Simulation summary

O vacancy near the interface of amorphous Al2O3 on bixbyite In2O3(001), at a depth of 5.2 Å in amorphous Al2O3 from interface 1, 3-fold coordinated by Al by HSE06 (remark: one site in one model; the defect moves or rebonds away from this site; a nearby site is lower; a lower state of another sort isn't counted; not converged with the cell's size; a lower structure may be missing; this method missed its lab check; includes rebonding) → vertical level above valence band of bixbyite In2O3 (charge +1 to +2) 2.03 eV, mass-weighted displacement ΔQ between the charge states (+2/+1) 17.6 amu^½ Å